Calculated properties

According to HSE06, on r²SCAN+U's cells, hexagonal SrCuAs (P6_3/mmc, no. 194) has a dE_g/d(ln V) (HSE06) of 0.21 eV and a dE_g/dP (HSE06) of -3.5 meV per GPa.
According to HSE06, on r²SCAN's cells, cubic Cd4P2I3 (Pa-3, no. 205) has a dE_g/d(ln V) (HSE06) of -2.85 eV and a pressure coefficient dE_g/dp of the HSE06 bandgap of 83 meV per GPa.